First-principles data

When C at the asymmetric 35.4° grain boundary (1 -4 1)/(-11 -4 5) (Σ27) in bcc Mo (lowest arrangement found, 6.33 solute atoms per nm²) is calculated with LAK + Landauer transport (remark: the same calculation in r2SCAN missed its lab check on pure metals' clean boundaries; the solute changed the boundary's structure), the impurity-induced excess boundary resistance (resistance × area) is 0.286 fΩ m², the RA is 1.28 fΩ m², the mean reflection coefficient for electrons arriving from the (1 -4 1) grain is 60.5 %, the mean reflection coefficient for electrons arriving from the (-11 -4 5) grain is 59.7 % and the Landauer conductance per unit area is 0.4689 ×10¹⁵ S/m². We ran PBEsol + Landauer transport on O at the (11-22)[1-100] symmetric tilt grain boundary in hcp Ru (interstitial, 1.06 solute atoms per nm²) (remark: the same calculation in r2SCAN missed its lab check on pure metals' clean boundaries; may not be converged) and found that its impurity-induced excess boundary resistance (resistance × area) is 0.075 fΩ m², its RA is 0.469 fΩ m², its mean electron reflection probability is 43.9 % and its Landauer conductance per unit area is 0.9376 ×10¹⁵ S/m². When titanium at a Σ3 (112)[1-10] symmetrical tilt grain boundary in face-centered cubic aluminum (substituted for Al, areal solute concentration 1.28 atoms/nm²) is calculated with r²SCAN + Landauer transport (remark: this method missed its lab check on pure metals' clean boundaries; the solute changed the boundary's structure; may not be converged), the impurity-induced excess boundary resistance (resistance × area) is 0.142 fΩ m², the RA is 0.481 fΩ m², the mean electron reflection probability is 40.5 % and the Landauer conductance per unit area is 0.8428 ×10¹⁵ S/m². We ran LAK + Landauer transport on O at the asymmetric 60° grain boundary (-9 3 4)/(-5 -1 20) in C11b MoSi2 (lowest arrangement found, 3.32 solute atoms per nm²) (remark: the same calculation in r2SCAN missed its lab check on pure metals' clean boundaries; the solute changed the boundary's structure; a lower structure may exist; sensitive to the cell, as the crystal has few channels; may not be converged) and found that its impurity-induced excess boundary resistance (resistance × area) is 9.9 fΩ m², its RA is 36.1 fΩ m², its mean reflection coefficient for electrons arriving from the (-9 3 4) grain is 78.9 %, its mean reflection coefficient for electrons arriving from the (-5 -1 20) grain is 81.6 % and its Landauer conductance per unit area is 0.02224 ×10¹⁵ S/m². We ran PBEsol + Landauer transport on Ta substituting for Ru at the Σ3 (112)[1-10] symmetric tilt grain boundary in CsCl-type RuAl (2.29 solute atoms per nm²) (remark: the same calculation in r2SCAN missed its lab check on pure metals' clean boundaries; the solute changed the boundary's structure; may not be converged) and found that its impurity-induced excess boundary resistance (resistance × area) is 0.438 fΩ m², its RA is 1.06 fΩ m², its mean electron reflection probability is 59.2 % and its Landauer conductance per unit area is 0.5584 ×10¹⁵ S/m². We ran LAK + Landauer transport on C_i at the asymmetric Σ27 GB of fcc Rh, (1 -4 1)/(-11 -4 5), θ = 35.4° (MLIP stability rank 117/129 (rank 1 most stable), solute coverage 1.09 atoms/nm²) (remark: the same calculation in r2SCAN missed its lab check on pure metals' clean boundaries) and found that its impurity-induced excess boundary resistance (resistance × area) is 0.040 fΩ m², its RA is 0.472 fΩ m², its mean reflection coefficient for electrons arriving from the (1 -4 1) grain is 53.1 %, its mean reflection coefficient for electrons arriving from the (-11 -4 5) grain is 52.7 % and its Landauer conductance per unit area is 1.120 ×10¹⁵ S/m². When S at the Σ9 (111)/(-1-15)[1-10] asymmetric tilt grain boundary in fcc Cu (substituted for Cu, areal solute concentration 3.01 atoms/nm²) is calculated with LAK + Landauer transport (remark: the same calculation in r2SCAN missed its lab check on pure metals' clean boundaries; a lower structure may exist; may not be converged), the impurity-induced excess boundary resistance (resistance × area) is 0.237 fΩ m², the RA is 0.383 fΩ m², the mean reflection coefficient for electrons arriving from the (111) grain is 29.6 %, the mean reflection coefficient for electrons arriving from the (-1-15) grain is 30.4 % and the Landauer conductance per unit area is 0.7842 ×10¹⁵ S/m². When Zn on the Ni site at the (110) twin boundary in MnP-type NiSi (1.47 at/nm² of solute) is calculated with r²SCAN + Landauer transport (remark: this method missed its lab check on pure metals' clean boundaries; may not be converged), the impurity-induced excess boundary resistance (resistance × area) is -0.030 fΩ m², the RA is 1.14 fΩ m², the mean electron reflection probability is 40.8 % and the Landauer conductance per unit area is 0.3586 ×10¹⁵ S/m². When Σ11 (113)[1-10] symmetric tilt grain boundary of CaF2-structured CoSi₂ with substitutional Si on Co sites (1.07 at/nm² of solute) is calculated with LAK + Landauer transport (remark: the same calculation in r2SCAN missed its lab check on pure metals' clean boundaries; the solute hardly binds there; the solute's site lies off the boundary plane; may not be converged), the impurity-induced excess boundary resistance (resistance × area) is 0.020 fΩ m², the RA is 2.08 fΩ m², the mean electron reflection probability is 62.3 % and the Landauer conductance per unit area is 0.2993 ×10¹⁵ S/m². When H at an asymmetric GB (Σ75, 52.2°, (3 -4 0)/(2 -11 10)) in NiAl (CsCl prototype) (lowest arrangement found, 3.25 solute atoms per nm²) is calculated with r²SCAN + Landauer transport (remark: this method missed its lab check on pure metals' clean boundaries; may not be converged), the impurity-induced excess boundary resistance (resistance × area) is 0.035 fΩ m², the RA is 0.758 fΩ m², the mean reflection coefficient for electrons arriving from the (3 -4 0) grain is 43.6 %, the mean reflection coefficient for electrons arriving from the (2 -11 10) grain is 44.1 % and the Landauer conductance per unit area is 0.5786 ×10¹⁵ S/m². When Al substituting for Rh at the asymmetric 52.2° grain boundary (3 -4 0)/(2 -11 10) (Σ75) in CsCl-type RhAl (lowest arrangement found, 1.5 antisite atoms per nm²) is calculated with LAK + Landauer transport (remark: the same calculation in r2SCAN missed its lab check on pure metals' clean boundaries; includes any change in the boundary's own structure; a lower structure may exist), the impurity-induced excess boundary resistance (resistance × area) is -1.57 fΩ m². We ran LAK + Landauer transport on the C54 TiSi₂ (101) twin boundary with B substituting for Si (1.24 solute atoms per nm², with a the shortest axis and c the longest) (remark: the same calculation in r2SCAN missed its lab check on pure metals' clean boundaries; may not be converged) and found that its impurity-induced excess boundary resistance (resistance × area) is -0.005 fΩ m², its RA is 0.960 fΩ m², its mean electron reflection probability is 38.3 % and its Landauer conductance per unit area is 0.3991 ×10¹⁵ S/m². We ran PBEsol + Landauer transport on Si substituting for Sc at the Σ11 (113)[1-10] symmetric tilt grain boundary in L12 Al3Sc (1.81 at/nm² of solute) (remark: the same calculation in r2SCAN missed its lab check on pure metals' clean boundaries; the solute changed the boundary's structure; may not be converged) and found that its impurity-induced excess boundary resistance (resistance × area) is -0.24 fΩ m², its RA is 1.47 fΩ m², its mean electron reflection probability is 45.9 % and its Landauer conductance per unit area is 0.3116 ×10¹⁵ S/m².